First-principles data

## trigonal CdZrNSb (space group P3m1)
PET-OMat-S (machine-learned potential) results
E_f: -0.05 eV per atom

## Sb3Te4 (space group P63/m)
MACE-MPA-0 (machine-learned potential) results
E_f: -0.04 eV per atom

## monoclinic WZr3Si4 (space group Pm)
PET-MAD-S 1.6 (machine-learned potential) results
E_f: -0.71 eV per atom

## hexagonal molybdenum monoarsenide (space group P6_3/mmc)
r2SCAN meta-GGA results
remark: doubtful: it includes the strain energy of another functional's geometry
E_f: -0.27 eV per atom

## trigonal ScVF6 (space group P-31m)
PBE+D3(BJ) results
E_f: -3.13 eV per atom

## hexagonal sodium fluoride (space group P6_3/mmc)
DFT (PBEsol) results
E_f: -2.65 eV per atom
observed: NaF (rock salt, Fm-3m): formation enthalpy = -136 kcal/mol, or -2.95 eV/atom

## tetragonal ordered GeZr0.5Hf0.5O3 (space group P4/mmm)
DFT (PBEsol) results
E_f: -2.18 eV per atom

## GeBi2Sb2S7 (space group P-3m1)
MACE-MPA-0 (machine-learned potential) results
remark: doubtful: it includes the strain energy of another functional's geometry
E_f: -0.26 eV per atom